Computed values

TiVO4 (P-421m) by r2SCAN (remark: doubtful: it includes the strain energy of another functional's geometry) → formation enthalpy -2.98 eV per atom
tetragonal Ce₂BiO₂ (I4/mmm) by SCAN (remark: doubtful: it includes the strain energy of another functional's geometry) → formation enthalpy -2.90 eV per atom
hexagonal CoSi (cobalt monosilicide) (P6₃/mmc), from an initial WZ structure by r2SCAN → formation enthalpy 0.23 eV per atom; vs expt.: CoSi (P213): formation enthalpy = -100 kJ/mol, or -0.52 eV/atom (298 K)
zinc-blende Si₀.₅Ge₀.₅ by r2SCAN → formation enthalpy 0.02 eV per atom